First-principles data

| Crystal | Symmetry | Case | Method | Computed VBM–CBM gap [eV] |
|---|---|---|---|---|
| MgSc2Hf | R-3m | - | HSE06 | 0.00 |
| ScPtAl | Pnma | (001) surface, 15.0 Å film | HSE06 | 0.00 |
| Mg4Pd3Cu | C2/m | - | HSE12 | 0.00 |
| Pb<sub>2</sub>CdS<sub>3</sub> (lead cadmium sulfide) | Immm, #71 | - | MGGAC | 1.18 |